DFT (PBEsol) gives a neutral Ge vacancy (site 1 of 4) in ScMn6GaGe5 (P-6m2) (39-atom cell) (remark: doubtful) a M_tot per cell of 30.86 μB.

r²SCAN+D3(BJ) gives an antimony-for-tellurium substitution in Mg3Se2Te (Cc) (1 in 8) a M_tot per cell of 1 μB and a largest local spin magnetic moment μ_spin of 0.279 μB.

DFT-LDA gives a manganese-for-tin substitution in Ca6Sn2O (Fm-3m) (1 in 8) (remark: doubtful: the moment doesn't fit the electron count, so bands are partly filled on this k-mesh) a M_tot per cell of 4.407 μB and a largest local spin magnetic moment μ_spin of 4.609 μB.

DFT (PBEsol) predicts that neutral nickel on the cobalt site (next to 8 Co and 4 Fe) in Fe2Co5Ni (I4/mmm) (32-atom cell) has a M_tot per cell of 53.41 μB and a largest local spin magnetic moment μ_spin of 2.569 μB.